v2-sregTM gives Li3Ag5 (#123) ((110) biaxial strain, ε = +0.5%) a near-Fermi-level density of states (DOS, window half-width ≈ 0.2 eV) of 0.345 states/eV per atom. HLE17 predicts that Ti2RuSi2 (P4/mbm) (-1.6% uniaxial strain along [100]) has a near-Fermi-level density of states (DOS, window half-width ≈ 0.2 eV) of 0.638 states/eV per atom. hybrid DFT (HSE06) predicts that silver antimony ditelluride (AgSbTe2) (#38) has a near-Fermi-level density of states (DOS, window half-width ≈ 0.2 eV) of 0.231 states/eV per atom, a mean Fermi velocity ⟨vF⟩ of 6.804 10⁵ m/s and a structural energy difference relative to the Cmmm form of 31.43 meV/atom. r2SCAN+rVV10+SOC gives Sn2NbS6 (#148) a near-Fermi-level density of states (DOS, window half-width ≈ 0.2 eV) of 0.252 states/eV per atom. DFT-LDA predicts that MoNb2Al (#71) has a near-Fermi-level density of states (DOS, window half-width ≈ 0.2 eV) of 0.835 states/eV per atom and a mean Fermi velocity ⟨vF⟩ of 3.120 10⁵ m/s. hybrid DFT (HSE06) predicts that Hg2Cd2SeTe3 (#166) (remark: doubtful) has a near-Fermi-level density of states (DOS, window half-width ≈ 0.2 eV) of 0.352 states/eV per atom. DFT-LDA gives Zn2Ru4HfGe (#123) a near-Fermi-level density of states (DOS, window half-width ≈ 0.2 eV) of 0.990 states/eV per atom. hybrid DFT (HSE06) predicts that Ni2UP2 (#129) has a near-Fermi-level density of states (DOS, window half-width ≈ 0.2 eV) of 0.255 states/eV per atom, a spin polarisation near the Fermi level of 23.52 % and a maximum local spin moment of 2.014 μ_B. DFT (r2SCAN) gives In2AuSrGe (#107) a near-Fermi-level density of states (DOS, window half-width ≈ 0.2 eV) of 0.234 states/eV per atom. r2SCAN-L predicts that Pd2Ge (P63/mmc) (on the lattice of Pd2Sn) has a near-Fermi-level density of states (DOS, window half-width ≈ 0.2 eV) of 0.659 states/eV per atom. MN15-L gives Pt4Mo (#87) ((001) biaxial strain, ε = +2.4%) a near-Fermi-level density of states (DOS, window half-width ≈ 0.2 eV) of 0.828 states/eV per atom. DFT (r2SCAN) gives Ga2PbAgBa (#44) a near-Fermi-level density of states (DOS, window half-width ≈ 0.2 eV) of 0.414 states/eV per atom. DFT-LDA predicts that Ni2PtRu7 (#156) has a near-Fermi-level density of states (DOS, window half-width ≈ 0.2 eV) of 1.079 states/eV per atom. DFT-LDA gives SnWS2Se2 (#160) a near-Fermi-level density of states (DOS, window half-width ≈ 0.2 eV) of 0.217 states/eV per atom. HISS predicts that tetragonal yttrium dicarbide has a near-Fermi-level density of states (DOS, window half-width ≈ 0.2 eV) of 0.210 states/eV per atom and a mean Fermi velocity ⟨vF⟩ of 10.88 10⁵ m/s. HSE06+D3(BJ) predicts that Zr3S3Se2Te (#156) ((0001) biaxial strain, ε = -1.6%) has a near-Fermi-level density of states (DOS, window half-width ≈ 0.2 eV) of 0.147 states/eV per atom. rVV10 gives BiSnAu (#216) a near-Fermi-level density of states (DOS, window half-width ≈ 0.2 eV) of 0.442 states/eV per atom, a mean Fermi velocity ⟨vF⟩ of 7.217 10⁵ m/s, an arithmetic mean of the Voigt and Reuss shear moduli of 9.83 GPa, a Young's modulus (Voigt–Reuss–Hill average) of 27.98 GPa, a structural energy difference relative to the I4mm form of -43.60 meV/atom and a VRH Poisson's ratio of 0.422. DFT (r2SCAN) predicts that HfLu3N4 (#65) (same cell size and shape as Y3HfN4) has a near-Fermi-level density of states (DOS, window half-width ≈ 0.2 eV) of 0.134 states/eV per atom. r2SCAN-L gives LiCu3 (#221) a near-Fermi-level density of states (DOS, window half-width ≈ 0.2 eV) of 0.324 states/eV per atom. AM05 predicts that SnFe2La (#194) (same cell size and shape as LaFe2Ge) has a near-Fermi-level density of states (DOS, window half-width ≈ 0.2 eV) of 0.773 states/eV per atom, a spin polarisation near the Fermi level of -4.24 % and a maximum local spin moment of 1.400 μ_B. DFT-LDA predicts that palladium disulfide (PdS2) (#58) has a near-Fermi-level density of states (DOS, window half-width ≈ 0.2 eV) of 0.528 states/eV per atom. DFT (r2SCAN) gives V3TiC3 (#160) a near-Fermi-level density of states (DOS, window half-width ≈ 0.2 eV) of 0.686 states/eV per atom. DFT (r2SCAN) gives SnAgPd (#129) (same cell size and shape as PdNiSn) a near-Fermi-level density of states (DOS, window half-width ≈ 0.2 eV) of 0.371 states/eV per atom. BLYP gives W2Zr2N3 (#12) a near-Fermi-level density of states (DOS, window half-width ≈ 0.2 eV) of 0.258 states/eV per atom.